Simulation summary

Calculations on substitutional Ti on the Hf site (12-fold site) in Hf3Ni7 (P-1, #2) (doped with 16.7% titanium) with DFT-HSE06 yield an average DOS within approximately ±0.4 eV of the Fermi level of 0.427 states/eV per atom.
With DFT-PBEsol, we obtain for substitutional Zn on the Si site in barium disilicide (P6/mmm, #191) (1 out of 24) an average DOS within approximately ±0.4 eV of the Fermi level of 0.481 states/eV per atom.
Calculations on a neutral missing Sr atom in Sr2IrZn7 (P-4m2, #115) (30 atoms per supercell) with DFT-PBEsol yield an average DOS within approximately ±0.4 eV of the Fermi level of 0.490 states/eV per atom.
With r²SCAN+rVV10, we obtain for Cs2NbI6 (Fm-3m, #225) an average DOS within approximately ±0.4 eV of the Fermi level of 0.796 states/eV per atom.
Calculations on a neutral Hf vacancy in HfTi4C5 (I4/m) (40-atom cell) with TPSS yield an average DOS within approximately ±0.4 eV of the Fermi level of 0.230 states/eV per atom.
With DFT-r2SCAN, we obtain for a neutral Sn-on-Pd antisite in Pd4Zn2GaSn (P4/mmm) (32-atom cell) an average DOS within approximately ±0.4 eV of the Fermi level of 0.317 states/eV per atom.
Calculations on TiVPt6 (P4/mmm) with mBEEF yield an average DOS within approximately ±0.4 eV of the Fermi level of 0.634 states/eV per atom, a spin polarization ratio near the Fermi energy of 42.17 % and a maximum site-projected spin moment of 1.872 Bohr magnetons.
With DFT-PBEsol, we obtain for substitutional Ga on the Ge site (next to 2 C and 2 Ge) in Ge4SiC (I-4m2, #119) (1 out of 20) an average DOS within approximately ±0.4 eV of the Fermi level of 0.149 states/eV per atom.
With DFT-r2SCAN, we obtain for a neutral missing W atom (site 1 of 2) in TiNbW4N6 (Pmm2, #25) (48 atoms per supercell) an average DOS within approximately ±0.4 eV of the Fermi level of 0.296 states/eV per atom.
With DFT-HSE06, we obtain for Pb substituting for Zr in Zr2GaN (P63/mmc) (1 in 16) an average DOS within approximately ±0.4 eV of the Fermi level of 0.322 states/eV per atom.
With DFT-HSE06, we obtain for Zr substituting for Hf in Ti2HfCN2 (P-3m1) (12.5% Zr) an average DOS within approximately ±0.4 eV of the Fermi level of 0.266 states/eV per atom.
Calculations on Sc2AgSi2 (P4/mbm, #127) with AM05+U yield an average DOS within approximately ±0.4 eV of the Fermi level of 0.493 states/eV per atom.
Calculations on a neutral missing Al atom (site 3 of 3) in La2Ag3GaAl4 (P-4m2, #115) (30 atoms per supercell) with DFT-HSE06 yield an average DOS within approximately ±0.4 eV of the Fermi level of 0.442 states/eV per atom.
Calculations on a neutral missing Rh atom (site 5 of 5) in Rh14CuAl (P4/mmm, #123) (32 atoms per supercell) with vdW-DF3-opt1 yield an average DOS within approximately ±0.4 eV of the Fermi level of 1.333 states/eV per atom.
Calculations on substitutional Pb on the In site in Pd4In3 (R-3, #148) (1 out of 12) with DFT-HSE06 yield an average DOS within approximately ±0.4 eV of the Fermi level of 0.268 states/eV per atom.
With optB88-vdW, we obtain for TiTaGe (P31m, #157) an average DOS within approximately ±0.4 eV of the Fermi level of 0.800 states/eV per atom.
With HSEsol, we obtain for HfTaSe (P4/nmm, #129) an average DOS within approximately ±0.4 eV of the Fermi level of 0.436 states/eV per atom.
With DFT-PBEsol, we obtain for substitutional Hf on the Ti site in TiNb2Mo5 (I4/mmm, #139) (1 out of 4) an average DOS within approximately ±0.4 eV of the Fermi level of 0.756 states/eV per atom.
Calculations on Y2Rh3Ge (R-3m, #166) with DFT (LDA) yield an average DOS within approximately ±0.4 eV of the Fermi level of 0.539 states/eV per atom.
With DFT-HSE06, we obtain for a neutral W antisite on the Hf site (site 2 of 3) in Hf3Ti2W3C4 (P3m1, #156) (48 atoms per supercell) (remark: doubtful: the cells may differ in a second way, such as a distortion that only some of them made, so their differences needn't come from the stated change) an average DOS within approximately ±0.4 eV of the Fermi level of 0.460 states/eV per atom.
With DFT-PBEsol, we obtain for a neutral W antisite on the Ta site (next to 9 Ta and 5 W) in Ta4W3 (I4/mmm, #139) (35 atoms per supercell) an average DOS within approximately ±0.4 eV of the Fermi level of 0.785 states/eV per atom.
With HSE12s, we obtain for Ti9Sc2Al25 (Cm, #8) (near configuration) an average DOS within approximately ±0.4 eV of the Fermi level of 0.428 states/eV per atom.
Calculations on LaPdGa5 (P4/mmm, #123) with WC yield an average DOS within approximately ±0.4 eV of the Fermi level of 0.419 states/eV per atom.
Calculations on substitutional Bi on the Nb site (site 2 of 2) in niobium diselenide (P6_3/mmc, #194) (1 out of 12) with HSE06+D3(BJ) yield an average DOS within approximately ±0.4 eV of the Fermi level of 0.475 states/eV per atom.